DFT results

* the reaction cyclo[C(CH2CH3)(SiH2)CHCHCHCH]* → (EtCp)* + SiH2* on Ni-terminated δ-Ni2Si(100) (axes b < a < c): RPBE//rev-vdW-DF2 (remark: not checked against measurements) reaction energy with each species adsorbed separately -0.10 eV
* formation of the HONO⁺/O⁻ ion pair in electron collisions with free HNO$_3$ molecules, parent molecule: nitric acid: B2GP-PLYP-D3(BJ)//ωB97X-D3(BJ) (remark: not checked against measurements) 0 K thermochemical limit for the reaction 12.51 eV
* N vacancy near the interface of a Si$_3$N$_4$ layer on the polar faces of GaN, Si$_3$N$_4$/GaN interface #1 (Ga-polar, (0001)), 5.5 Å on the amorphous Si$_3$N$_4$ side, bonded to 3 Si, E$_F$ at the valence-band top of GaN, N$_2$ molecules as reference: HSE (remark: one site in one model; not checked against measurements) ΔH$_f$ (q = +1) -0.30 eV
* hexagonal Pb$_3$AgZr$_5$ (space group #193), r2SCAN-relaxed structure: HSE06 + Boltzmann transport with a constant mean free path (remark: not checked against measurements) three-axis average of the transverse orbital MR at a field-mean free path product of 100 T nm 4.7 %, three-axis average of the transverse orbital MR at a field-mean free path product of 1000 T nm 95 %, longitudinal orbital magnetoresistance Δρ/ρ at Bℓ = 100 T nm, averaged over three axes 2.6 %, longitudinal orbital magnetoresistance Δρ/ρ at Bℓ = 1000 T nm, averaged over three axes 38 %
* α-cristobalite SiO$_2$(101) slab with single (Q3) silanols at a coverage of 4.9 nm⁻², Mo atom (in C8H19MoN2O; bonded to 2 N and O, and to O of the surface) of the adsorbed product of the step O-Mo(NtBu)2(NMe2)* + H2O → O-Mo(NtBu)2(OH)* + HNMe2 (earlier: Mo(NtBu)2(NMe2)2 binds at O-H and loses NMe2 as HNMe2), coverage = 0.61/nm2: PBEsol ΔSCF on r2SCAN+rVV10 geometries (remark: not checked against measurements; the product may have lower forms; less sure for a transition metal in a compound) core-level Mo 3d5/2 binding-energy shift (relative to Mo bonded to 4 N in gaseous Mo(NtBu)2(NMe2)2) 1.56 eV
* low-density amorphous structure of InGaZnO$_4$ at 5.53 grams per cubic centimetre, O atom (bonded to 2 In and 1 Ga; to 3 In and 1 Zn without the defect; 2.13 Å from the defect) at an O vacancy (charge +2; the missing O was bonded to 3 In and 1 Ga; nearest metals In at 1.7 Å, Ga at 2.5 Å, In at 2.5 Å, In at 2.6 Å and Zn at 3.0 Å): r²SCAN (remark: not checked against measurements; a learned potential made the glass; includes a lasting rearrangement of the glass; without the cell's charged background, about 0.2 eV higher per unit of positive charge; with the core hole its sign may differ) O 1s binding energy shift in the initial-state approximation, relative to the O mean in the pristine film -0.01 eV, initial-state O 1s core-level binding energy shift relative to the same atom in the defect-free structure 0.33 eV
* orthorhombic OsZrSi (space group #62), r2SCAN-optimized geometry with lattice parameters b < a < c: LAK + Boltzmann transport with a constant mean free path (remark: the same calculation in r2SCAN missed its lab check; its Fermi surface is small, so slight doping could change this greatly; it has a gap, or nearly one, in some functional, so may be no metal; a component's sign depends on the scattering that is assumed) ordinary R$_H$ at 295 K (H ∥ a, low-field limit, negative if electron-like) 102 ×10⁻¹⁰ m³/C, ordinary Hall coefficient for B ∥ b and ω$_{cτ}$ ≪ 1 at 295 K (R$_H$ < 0 for electrons) 119 ×10⁻¹⁰ m³/C, 295 K low-field ordinary Hall coefficient (B along c, electrons negative, holes positive) -233 ×10⁻¹⁰ m³/C, ordinary R$_H$ at 295 K (low-field limit, directional average, negative if electron-like) -3.99 ×10⁻¹⁰ m³/C
* the gas-phase dissociative ionization e⁻ + AlCl(NMe2)2 → Al(NMe2)2 + Cl⁺ + 2 e⁻: B2GP-PLYP-D3(BJ)//ωB97X-D3(BJ) (remark: not checked against measurements) 0 K thermochemical limit for the reaction 18.10 eV
* 4H-carborundum (space group #186), manganese incorporated on the silicon sublattice, 4H polytype, charge 0, spin 3/2, on the hexagonal site of Si, about C3v symmetry, nucleus: Mn with 4 C at 1.96 to 2.00 Å, part of the defect and with the most spin: PBEsol on HSE06 geometries (remark: transition-metal guests' couplings missed their lab check; may be spin-contaminated; the orbital term is left out, and may be large) isotropic ⁵⁵Mn HFC a$_{iso}$ -66.5 MHz, ⁵⁵Mn anisotropic hyperfine coupling b (A∥ = a + 2b) 29.7 MHz
* Al$_3$Ta deposited by thermal ALD on Al-terminated Al$_3$Ta(110) with sequential exposures to CpTa(CO)4 and then Al(C$_2$H$_5$)$_3$, doses: 10 Pa for 2 s then 100 Pa for 10 s, with 5 s purges: a mean-field microkinetic model on r2SCAN+rVV10//rev-vdW-DF2 (worse than guessing on published processes) (remark: this model missed its lab check; the model has no sink for the precursor's carbon, so any that stays limits growth; the cycles deposit an excess of the co-reactant's metal, with solid C favoured; the co-reactant alone keeps depositing its own metal) net Al GPC at 400 °C 11 atoms/nm², net Ta GPC at 400 °C 0.00 atoms/nm²
* InGaZnO$_4$ (R3m) containing 3.1×10²¹ cm⁻³ of Zr_Ga defects (25% of Ga sites), crystal with separate Ga and Zn layers, neutral dopants in a periodic supercell, undoped r2SCAN lattice parameters, without SOC: TASK on r2SCAN geometries (remark: the same calculation in HSE06 missed its lab check) Moss–Burstein shift from rigid-band filling of the pure host to the same electron concentration 1.906 eV, optical effective mass m*$_{opt}$ from rigidly filling the undoped host's conduction band with as many electrons 0.655 m_e, rigid-band unscreened plasma energy of the pristine host at equal electron density 2.54 eV
* *CH$_3$CHCH$_2$ → *CH$_3$CCH$_2$ + *H over Mo(110): r2SCAN+rVV10//rev-vdW-DF2 (remark: not checked against measurements) reaction energy with each species adsorbed separately -0.58 eV